Computed values

formula & system & method & ω$_{E}$ (stiffest axis, all other atoms clamped) [cm^-1] & single-atom vibrational frequency along the axis of intermediate stiffness with all other atoms frozen [cm^-1] & lowest vibrational wavenumber from the single-atom partial Hessian (all other atoms frozen) [cm^-1] \\
\hline
θ-aluminum oxide & nitrogen-nitrogen pair (N$_{O}$–N$_{O}$), charge +2, at a 3-fold site of O, Ci symmetry, atom: one of the defect's two N, with 1 N and 2 Al as neighbours & r²SCAN & 1095 & 644 & 442 \\